r2SCAN on HSE06 geometries gives a Nb–F defect pair (Nb_Zr–Fᵢ) in m-ZrO₂ (charge -2, spin 1, about C1 symmetry, nucleus: O with 2 Zr at 2.04 to 2.10 Å, 1 Nb at 2.18 Å and 1 F at 2.30 Å, 2.18 Å from the atom with the most spin) (remark: in a test radical the isotropic part was over 25% off the all-electron value) a ¹⁷O isotropic hyperfine coupling constant of -1.46 MHz and an axial component of the ¹⁷O hyperfine tensor, (A∥ − A_iso)/2 of 1.22 MHz. r2SCAN on HSE06 geometries predicts that a La–Sc defect pair (La_Hf–Sc_Hf) in monoclinic HfO₂ (P2₁/c, monoclinic) (charge -1, spin 1/2, about C1 symmetry, nucleus: O with 1 Sc at 2.04 Å, 1 Hf at 2.07 Å, 1 O at 2.11 Å and 1 La at 2.35 Å, with the most spin) (remark: this charge is never the stable one; in a test radical the isotropic part was over 25% off the all-electron value) has a ¹⁷O isotropic hyperfine coupling constant of -81.9 MHz and an axial component of the ¹⁷O hyperfine tensor, (A∥ − A_iso)/2 of -77.0 MHz.